First-principles data

| crystal | symmetry | method | remark | result |
|---|---|---|---|---|
| the Σ5 (210)[001] symmetric tilt grain boundary in rock-salt ZrN | - | r²SCAN | - | shortest N-N distance 3.14 Å; shortest N-Zr distance 2.14 Å; shortest Zr-Zr distance 3.14 Å |
| Ta5N6 | P6_3/mcm, no. 193 | rev-vdW-DF2 | - | shortest N-N distance 2.670 Å; shortest N-Ta distance 2.134 Å; shortest Ta-Ta distance 2.918 Å |
| (31-43) TB in WC-type TaN | - | r²SCAN | a lower structure may exist | shortest N-N distance 2.60 Å; shortest N-Ta distance 1.92 Å; shortest Ta-Ta distance 2.70 Å |
| Σ33 (441)[1-10] symmetric tilt grain boundary in rock-salt TiN | - | r²SCAN | - | shortest N-N distance 2.70 Å; shortest N-Ti distance 2.00 Å; shortest Ti-Ti distance 2.69 Å |